DFT results

With DFT-r2SCAN, we obtain for monoclinic Ni-Rh-Sn compound Ni2RhSn (C2/m, no. 12) a worst-axis resistivity scaling figure of merit ρ0 × λ of 18.2 ×10⁻¹⁶ Ω m² and a transport spin polarization Pt of 57 %.
Calculations on tetragonal Mg-Ni-In compound Mg4Ni3In8 (P-4m2, no. 115) with DFT-r2SCAN yield a worst-axis resistivity scaling figure of merit ρ0 × λ of 16.6 ×10⁻¹⁶ Ω m².
With r²SCAN+rVV10, we obtain for CrRhSe4 (C2/m) a worst-axis resistivity scaling figure of merit ρ0 × λ of 43.9 ×10⁻¹⁶ Ω m².
Calculations on monoclinic Y-Ag-In compound Y6AgIn3 (P21/m, no. 11) with DFT-r2SCAN yield a worst-axis resistivity scaling figure of merit ρ0 × λ of 54.1 ×10⁻¹⁶ Ω m² and a transport spin polarization Pt of -2 %.